Computed values

* clean GaN(101̄0) surface, etch step *NH + HBr(g) → Br (on 1 Ga) + *NH-H (HBr splitting its H-Br bond; once the site has reacted with 1 HBr), simulation cell of 0.99 nm²: transition-state theory on HSE06-D3(BJ)//r2SCAN+rVV10 (remark: not checked against measurements) common logarithm of the rate in s⁻¹ per empty site for crossing the barrier from the gas at 1 Torr and 250 °C 4.2, common logarithm of the rate in s⁻¹ per empty site for crossing the barrier from the gas at 1 Torr and 600 °C 3.8, log10 of the rate constant in s⁻¹ for reaction from the adsorbed state at 25 °C 5.4, log10 of the rate constant in s⁻¹ for reaction from the adsorbed state at 250 °C 8.3, log10 of the rate constant in s⁻¹ for reaction from the adsorbed state at 600 °C 9.8